Compound & System & Method & Remark & Result \\
\hline
SiOCH, modeled as methylated amorphous SiO2 with 2.8 Si-CH3 and 1.4 OH per nm² & reaction Si(NCO)4 → SiC4N4O4(CH3)* (in which the surface's Si-C bond parts, with what it took from the surface in brackets), supercell area of 1.45 nm² & HSE06-D3(BJ)//r2SCAN+rVV10 & r2SCAN+rVV10 missed its lab check on barriers; one patch of a glass that a learned potential made; the slab may have a lower form & energy barrier with respect to the adsorbed state 2.87 eV; transition-state energy relative to the separated reactants 1.92 eV \\
bare Mo(110) & reaction C2H5O* → C2H4O + H* at a full inhibitor layer of ethanol (bound by EtOH → C2H5O* + ½ H2; 5.9 per nm²), 1.54 nm² cell & optB88-vdW//r2SCAN+rVV10 & r2SCAN+rVV10 missed its lab check on layers' densities and losses; the initial surface has a lower form & E_a 0.67 eV; ΔE_rxn (adsorbed products) -0.06 eV; reaction energy with products at infinite separation 1.46 eV \\